Simulation summary

formula & symmetry & case & theory & ion-clamped dielectric constant passed to AMSET \\
\hline
Li5SrMgBi3 & R3m & temperature: 600, bands: hse06, carriers: electrons, doping: 19 & perturbation theory (r2SCAN) & 11.0 \\
tetragonal Al2 Au3 Cu1 Ga2 Te8 & P-4 & temperature: 900, bands: hse06, carriers: holes, doping: 19 & perturbation theory (r2SCAN) & 12.2 \\
Na6LaSb3 & Immm & - & perturbation theory (r2SCAN) & 9.8 \\
CdSn12Te10S3 & R3 & temperature: 300, bands: hse06, carriers: holes, doping: 19 & perturbation theory (r2SCAN) & 26.1 \\
monoclinic As2 O8 Pb3 & P21/c & temperature: 900, bands: hse06, carriers: electrons, doping: 19 & perturbation theory (r2SCAN) & 4.4 \\
rhombohedral ordered Bi2Te1.5S1.5 & R3m & - & perturbation theory (r2SCAN) & 16.7 \\
orthorhombic Ba3 S1 Sn1 & Pnma & temperature: 600, bands: hse06, carriers: holes, doping: 19 & perturbation theory (r2SCAN) & 11.2 \\
rhombohedral In1 O3 Sc1 & R-3 & - & perturbation theory (r2SCAN) & 4.3 \\
YScTe2Se2 & P-1 & temperature: 600, bands: hse06, carriers: electrons, doping: 19 & perturbation theory (r2SCAN) & 17.3 \\
hexagonal Cd2 O8 Pb3 & P63mc & temperature: 900, bands: hse06, carriers: electrons, doping: 19 & perturbation theory (r2SCAN) & 5.6 \\
WMoO6 & R3 & temperature: 900, bands: hse06, carriers: electrons, doping: 19 & perturbation theory (r2SCAN) & 5.3 \\
trigonal Cu2 Te4 Ti1 Zn1 & P31 & temperature: 900, bands: hse06, carriers: holes, doping: 19 & perturbation theory (r2SCAN) & 8.4 \\